Computed values

Crystal; Space group; System; Method; Result
CuAu3; -; (111) thin film, film thickness ~9 Å; PBEsol; "cell length a 5.619 Å; mean distance to the closest neighbouring atom 2.747 Å; thickness between the outermost atoms 6.925 Å"
Ga2InAl5P6As2; P1; -; r²SCAN; "computed largest spacing between adjacent energy levels near the Fermi level 1.838 eV; computed E_LUMO − E_HOMO 1.838 eV"